Calculated properties

isolated Na adatom on a 1T-SnS2 monolayer; transition-state theory on r2SCAN+rVV10 (remark: this method missed its lab check on barriers; may depend on the cell and k-mesh); per-path rate constant for hopping in the lowest-barrier direction at 25 °C 2.6e+10 s⁻¹; per-path rate constant for hopping in the lowest-barrier direction at 100 °C 6.5e+10 s⁻¹
wurtzite aluminium nitride (P6_3mc), vanadium on the aluminum site, charge +1, spin 1/2, about Cs symmetry, nucleus: Al with 4 N at 1.87 to 1.92 Å, 3.14 Å from the atom with the most spin, mean of 2 alike; PBEsol on HSE06 geometries (remark: not a gapped ground state in this method; sensitive to the k-mesh); ²⁷Al quadrupolar coupling constant 4.17 MHz; local spin population from Voronoi analysis 0.004 electrons
Rh interstitial in a-In2O3, Fermi level at mid-gap; r2SCAN+rVV10 on r2SCAN geometries (remark: not checked against measurements; a learned potential made the glass; charge or spin leaves the guest in some cells); most stable charge state 3 e
gas-phase ligand exchange MoCp2Cl2 + AlH3 → MoHCpCl2 + AlH2Cp; ωB97X-D3(BJ); transition-state entropy at 298 K and 1 bar relative to the separated reactants, triplet path, step 2 of 2 -144.6 J/(mol K); zero-point vibrational energy contribution to the TS enthalpy for step 2 of 2 relative to the separated reactants, triplet path 6.8 kJ/mol